Within rev-vdW-DF2, a bilayer of MoSiGeN4 (N-Si-N-Mo-N-Ge-N from the bottom) midway between AbBcBbA BaAcAaB and AbBcBbA CbBaBbC stacking (site order: bottom to top, uppercase = anion) (remark: not checked against measurements) is found to have a ΔE relative to AbBcBbA BaAcAaB stacking of 32.84 meV per unit cell, a vertical separation between the closest atomic planes of neighboring layers of 3.038 Å and an out-of-plane potential difference (top minus bottom, in vacuum) of -1063.9 mV.